crystal	space group	system	measured	method	remark	magnetization M [μB/atom]
PtRhMnMg	F-43m, no. 216	-	-	r²SCAN	-	1.14
TiYO3	R3c, no. 161	-	TiYO3 (phase not stated): saturation moment per atom = 0.168 μB (single crystal, 4.2 K)	HSE06	-	0.20
dirubidium tetrachlorochromate (Rb2CrCl4)	I4/mmm, no. 139	(001) facet, 7.9 Å slab	-	r²SCAN	-	0.57
Au4VSc	P4/mmm, no. 123	-	-	HSE06	-	0.41
Fr3FeF6	Fm-3m	(110) surface, 13.5 Å film	-	r2SCAN+rVV10	-	0.50
(10-10) Ni3Co surface	R-3m, no. 166	6.4 Å slab	-	HSE06	doubtful: the cells may be in different spin or electronic states, so their differences needn't come from the stated change	1.15
lanthanum orthoferrite (LaFeO3)	R-3c, no. 167	(11-20) facet, 8.2 Å slab	-	PBEsol	-	0.70
SnTiCo2O6	R3, no. 146	-	-	PBEsol+U	-	0.60
RhNbSb	F-43m, no. 216	-	-	HSE06	-	0.33
(100) OsK2RbO4 surface	I-4m2, no. 119	9.5 Å slab	-	WC	-	0.12
(100) VAgRb2Se4 surface	Fddd, no. 70	4.4 Å slab	-	HISS	-	0.25
(100) CoMoNbTi surface	Imm2, no. 44	6.4 Å slab	-	r²SCAN	-	0.21
Sn2MoHfSe8	C2/m, no. 12	two-dimensional crystal, 2 layers thick	-	LDA	not the ground state	0.00
Gd3YCu2O8	Amm2	-	-	PBEsol	-	1.50
RhIr3	-	(111)-oriented slab, ~9 Å thick, outermost Rh replaced by Fe	-	r²SCAN	doubtful	0.47
(110) MoCsO3 surface	P2_1/m, no. 11	8.0 Å slab	-	r2SCAN+rVV10	-	0.20